First-principles data

crystal  space group  method  remark  direct absorption edge (α = 1 μm⁻¹) [eV]  calculated optical absorption onset relative to E$_{g}$ [eV]  direct absorption edge (α = 10 μm⁻¹) [eV]  direct absorption coefficient at 589 nm [per μm]  η$_{max}$ of an ideal 0.5 μm thick solar cell (direct transitions only) [%]
triclinic C$_{12}$H$_{12}$BiCl$_{3}$N$_{2}$  P$\bar{1}$  r2SCAN shifted to the HSE06 gap+SOC  -  4.08  0.03  4.11  0.00  0.0
monoclinic CsPb$_{2}$PuBr$_{8}$  P2/m  r2SCAN+rVV10 shifted to the HSE06 gap  -  4.04  0.75  5.44  0.00  0.1
monoclinic Li$_{2}$ScInO$_{4}$  P2/m  r2SCAN shifted to the HSE06 gap  -  5.23  0.20  5.81  0.00  0.0
monoclinic Na$_{2}$Co(CO$_{3}$)(SO$_{4}$)  P2$_{1}$  r2SCAN+U shifted to the HSE06 gap  -  5.12  0.57  6.05  0.00  0.0
tetragonal NaPuWO$_{4}$(SeO$_{4}$)  I$\bar{4}$  r2SCAN shifted to the HSE06 gap  -  2.99  0.06  5.15  0.00  3.7
monoclinic C$_{14}$H$_{12}$O$_{10}$Pb$_{2}$S$_{2}$  P2$_{1}$/c  r2SCAN+rVV10 shifted to the HSE06 gap  -  3.92  0.08  3.97  0.00  0.1
rhombohedral NaLi$_{2}$CrF$_{6}$  R3  r2SCAN+U shifted to the HSE06 gap  -  6.10  0.08  8.53  0.00  0.0
monoclinic RbCeCoO$_{4}$  P2$_{1}$/m  r2SCAN+U shifted to the HSE06 gap  -  3.18  0.02  3.39  0.00  2.9
rhombohedral rhodium(III) sulfate  R$\bar{3}$  r2SCAN shifted to the HSE06 gap  -  3.66  0.04  3.74  0.00  0.7
orthorhombic calcium borohydride diammoniate  Pbcn  r2SCAN+rVV10 shifted to the HSE06 gap  -  7.23  0.06  7.80  0.00  0.0
C22H24Cd2N6O14  P-1  r2SCAN+rVV10 shifted to the HSE06 gap  -  4.12  0.03  4.12  0.00  0.0
monoclinic KCuP$_{2}$O$_{6}$  C2/c  r2SCAN shifted to the HSE06 gap  -  5.11  0.48  6.93  0.00  0.0
monoclinic Ni$_{2}$PdF$_{8}$  C2/m  r2SCAN+U shifted to the HSE06 gap  -  3.18  0.03  3.27  0.00  2.9
monoclinic C$_{6}$H$_{8}$N$_{2}$  P2$_{1}$/c  r2SCAN+rVV10 shifted to the HSE06 gap  -  4.25  0.24  5.06  0.00  0.0
CaSnP4O12  C2/c  r2SCAN shifted to the HSE06 gap  -  5.49  0.06  5.54  0.00  0.0
tetragonal CsRb$_{2}$Mg$_{2}$Cl$_{7}$  I4/mmm  r2SCAN+rVV10 shifted to the HSE06 gap  -  6.34  0.26  7.24  0.00  0.0
TiSbO3Cl  C2/m  r2SCAN+rVV10 shifted to the HSE06 gap  -  3.03  0.28  3.32  0.00  3.8
BiTa2O6F  Imma  r2SCAN shifted to the HSE06 gap  -  4.42  0.64  5.14  0.00  0.0
hexagonal boron trichloride  P6$_{3}$/m  r2SCAN+rVV10 shifted to the HSE06 gap  -  6.31  0.41  6.74  0.00  0.0
trigonal NaZnAlF$_{6}$  P$\bar{3}$1c  r2SCAN shifted to the HSE06 gap  -  9.20  0.98  9.61  0.00  0.0
Rb₃Pm₂TmSe₆  C2/m  r2SCAN+rVV10 shifted to the HSE06 gap  4f levels left out  3.35  0.68  3.46  0.00  1.6
triclinic C$_{15}$H$_{19}$ClO$_{3}$  P$\bar{1}$  r2SCAN+rVV10 shifted to the HSE06 gap  -  4.48  0.02  4.84  0.00  0.0
RbNaTl2I4  P2/m  r2SCAN shifted to the HSE06 gap+SOC  -  3.22  0.14  3.88  0.00  2.7
trigonal CsTlHfF$_{6}$  P312  r2SCAN shifted to the HSE06 gap  -  6.42  0.18  6.43  0.00  0.0